{"compound": "orthorhombic NbPb2LiO5", "space_group": "Pmm2", "method": "vdW-DF-cx", "D_calc [g/cc]": 7.37}
{"compound": "monoclinic VO(AsO4) (vanadyl arsenate)", "space_group": "Cc", "method": "r2SCAN+U", "D_calc [g/cc]": 3.73, "decomposition energy (negative if stable) [meV per atom]": 14}
{"compound": "orthorhombic Pt3Mo", "space_group": "Pmmm", "method": "DFT (r2SCAN)", "D_calc [g/cc]": 18.63, "decomposition energy (negative if stable) [meV per atom]": 46, "crystal binding energy relative to isolated atoms [eV atom⁻¹]": 5.94, "electronic DOS g(EF) [per eV per atom]": 0.66}
{"compound": "tetragonal Bi2Tl4Pt3", "space_group": "I4/mcm", "method": "DFT (r2SCAN)", "D_calc [g/cc]": 13.68, "decomposition energy (negative if stable) [meV per atom]": 71, "crystal binding energy relative to isolated atoms [eV atom⁻¹]": 3.43, "electronic DOS g(EF) [per eV per atom]": 0.33}
{"compound": "rhombohedral Mg9Gd", "space_group": "R-3m", "method": "DFT-PBE", "D_calc [g/cc]": 2.59, "decomposition energy (negative if stable) [meV per atom]": 31, "crystal binding energy relative to isolated atoms [eV atom⁻¹]": 1.72, "electronic DOS g(EF) [per eV per atom]": 0.65}
{"compound": "orthorhombic HgCuCsS2", "space_group": "Cmme", "method": "r2SCAN+rVV10", "D_calc [g/cc]": 5.75, "decomposition energy (negative if stable) [meV per atom]": 47, "crystal binding energy relative to isolated atoms [eV atom⁻¹]": 3.01}
{"compound": "tetragonal GaMnSi", "space_group": "P4/nmm", "method": "DFT (r2SCAN)", "D_calc [g/cc]": 7.01, "decomposition energy (negative if stable) [meV per atom]": 91, "crystal binding energy relative to isolated atoms [eV atom⁻¹]": 3.71}
{"compound": "rhombohedral Cu13Ni2Li5", "space_group": "R-3m", "method": "DFT (r2SCAN)", "D_calc [g/cc]": 7.01, "decomposition energy (negative if stable) [meV per atom]": 34, "crystal binding energy relative to isolated atoms [eV atom⁻¹]": 3.36, "electronic DOS g(EF) [per eV per atom]": 0.35}
{"compound": "cubic InBr (indium monobromide)", "space_group": "Fm-3m", "method": "DFT-PBE", "D_calc [g/cc]": 4.29, "decomposition energy (negative if stable) [meV per atom]": 14, "crystal binding energy relative to isolated atoms [eV atom⁻¹]": 2.52, "experimental value": "InBr (orthorhombic, Cmcm): density = 4.96 g/cm³ (298 K)"}
{"compound": "CsAgF6", "space_group": "R-3m", "method": "DFT (r2SCAN)", "D_calc [g/cc]": 4.04, "decomposition energy (negative if stable) [meV per atom]": -35, "crystal binding energy relative to isolated atoms [eV atom⁻¹]": 2.63}
{"compound": "tetragonal Ac2TeSeF2", "space_group": "P4/nmm", "method": "r2SCAN+rVV10", "D_calc [g/cc]": 8.08, "decomposition energy (negative if stable) [meV per atom]": 41, "crystal binding energy relative to isolated atoms [eV atom⁻¹]": 5.72}
{"compound": "LiCd(OH)3", "space_group": "R3c", "method": "r2SCAN+D4", "D_calc [g/cc]": 4.13, "decomposition energy (negative if stable) [meV per atom]": 39}
{"compound": "tetragonal Mo2Nb2InO6", "space_group": "P4/mbm", "method": "DFT (r2SCAN)", "D_calc [g/cc]": 6.90, "crystal binding energy relative to isolated atoms [eV atom⁻¹]": 5.96, "electronic DOS g(EF) [per eV per atom]": 0.309}
{"compound": "Rb3Co4F12", "space_group": "P4/mmm", "method": "DFT (r2SCAN)", "D_calc [g/cc]": 4.52, "decomposition energy (negative if stable) [meV per atom]": 36, "crystal binding energy relative to isolated atoms [eV atom⁻¹]": 4.17}
{"compound": "rhombohedral Mo3Mg2BaO12", "space_group": "R-3c", "method": "r2SCAN+U", "D_calc [g/cc]": 3.55}
{"compound": "cubic BeSO4 (beryllium sulphate)", "space_group": "P-43n", "method": "DFT (r2SCAN)", "D_calc [g/cc]": 2.00, "decomposition energy (negative if stable) [meV per atom]": 14, "crystal binding energy relative to isolated atoms [eV atom⁻¹]": 4.99, "experimental value": "BeSO4 (tetragonal, I-4): density = 2.443 g/cm³ (298 K)"}
{"compound": "tetragonal BiAcRa2O6", "space_group": "I4/m", "method": "DFT (r2SCAN)", "D_calc [g/cc]": 8.95, "decomposition energy (negative if stable) [meV per atom]": -74, "crystal binding energy relative to isolated atoms [eV atom⁻¹]": 5.08}
{"compound": "BaIrGe", "space_group": "P213", "method": "DFT-PBE", "D_calc [g/cc]": 8.49, "decomposition energy (negative if stable) [meV per atom]": -44, "crystal binding energy relative to isolated atoms [eV atom⁻¹]": 4.88, "electronic DOS g(EF) [per eV per atom]": 0.77}
{"compound": "h-zirconium ruthenium phosphide", "method": "DFT-PBE", "D_calc [g/cc]": 8.04, "decomposition energy (negative if stable) [meV per atom]": 15, "crystal binding energy relative to isolated atoms [eV atom⁻¹]": 6.61, "electronic DOS g(EF) [per eV per atom]": 0.78}
{"compound": "trigonal FeOF (iron(III) oxyfluoride)", "space_group": "P31m", "method": "r2SCAN+rVV10", "D_calc [g/cc]": 4.74, "decomposition energy (negative if stable) [meV per atom]": 45, "crystal binding energy relative to isolated atoms [eV atom⁻¹]": 4.99, "experimental value": "FeOF (rutile, P42/mnm): density = 4.56 g/cm³ (X-ray density, X-ray cell)"}
{"compound": "glaserite-type V2YK3O8", "method": "DFT-PBE", "D_calc [g/cc]": 3.04, "decomposition energy (negative if stable) [meV per atom]": -28, "crystal binding energy relative to isolated atoms [eV atom⁻¹]": 5.63}
{"compound": "trigonal RbAlMo2O8 (rubidium aluminium molybdate)", "space_group": "P-3", "method": "DFT (r2SCAN)", "D_calc [g/cc]": 3.63, "decomposition energy (negative if stable) [meV per atom]": -20, "crystal binding energy relative to isolated atoms [eV atom⁻¹]": 5.64}
{"compound": "hexagonal Ir3LuB2", "space_group": "P6/mmm", "method": "DFT-PBE", "D_calc [g/cc]": 15.98, "crystal binding energy relative to isolated atoms [eV atom⁻¹]": 7.10, "electronic DOS g(EF) [per eV per atom]": 0.29}
{"compound": "tetragonal LiAlF4 (lithium aluminum tetrafluoride)", "space_group": "I41md", "method": "DFT (r2SCAN)", "D_calc [g/cc]": 3.22, "crystal binding energy relative to isolated atoms [eV atom⁻¹]": 5.07}
{"compound": "monoclinic perovskite bismuth manganese trioxide", "space_group": "C2/c", "method": "r2SCAN+U", "D_calc [g/cc]": 8.30, "experimental value": "BiMnO3 (perovskite): density = 8.43 g/cm³ (from unit-cell volume)"}
{"compound": "orthorhombic Ga2Au4Sc3", "space_group": "Amm2", "method": "DFT (r2SCAN)", "D_calc [g/cc]": 10.67, "decomposition energy (negative if stable) [meV per atom]": 36, "crystal binding energy relative to isolated atoms [eV atom⁻¹]": 4.29, "electronic DOS g(EF) [per eV per atom]": 0.56}
{"compound": "hexagonal BeF2 (beryllium difluoride)", "space_group": "P-62c", "method": "r2SCAN+rVV10", "D_calc [g/cc]": 2.37, "crystal binding energy relative to isolated atoms [eV atom⁻¹]": 5.39, "experimental value": "BeF2 (amorphous, vitreous): density = 2 g/cm³; BeF2 (phase not stated): cohesive energy = 5.189 eV per atom (atomization energy of the solid, per formula unit)"}
{"compound": "tetragonal ZnIn2Se4 (zinc indium selenide)", "space_group": "P-42m", "method": "r2SCAN+rVV10", "D_calc [g/cc]": 5.41, "decomposition energy (negative if stable) [meV per atom]": -17, "crystal binding energy relative to isolated atoms [eV atom⁻¹]": 3.28, "experimental value": "ZnIn2Se4 (tetragonal, I-4): density = 5.443 g/cm³ (calculated from measured lattice constants)"}
{"compound": "trigonal Sc3Li3C2Cl4", "space_group": "P-3m1", "method": "DFT (r2SCAN)", "D_calc [g/cc]": 2.88, "decomposition energy (negative if stable) [meV per atom]": -22, "crystal binding energy relative to isolated atoms [eV atom⁻¹]": 4.73}
{"compound": "tetragonal BOBr", "space_group": "P41", "method": "DFT (r2SCAN)", "D_calc [g/cc]": 2.53, "decomposition energy (negative if stable) [meV per atom]": 77, "crystal binding energy relative to isolated atoms [eV atom⁻¹]": 5.05}
{"compound": "tetragonal Co4LaKP4", "space_group": "P4/mmm", "system": "spin-paired calculation", "method": "DFT (r2SCAN)", "D_calc [g/cc]": 5.36, "crystal binding energy relative to isolated atoms [eV atom⁻¹]": 4.49, "electronic DOS g(EF) [per eV per atom]": 0.632}
{"compound": "cubic BAs", "space_group": "F-43m", "method": "DFT (r2SCAN)", "D_calc [g/cc]": 5.20, "decomposition energy (negative if stable) [meV per atom]": 19, "crystal binding energy relative to isolated atoms [eV atom⁻¹]": 4.63, "experimental value": "density = 5.22 g/cm³"}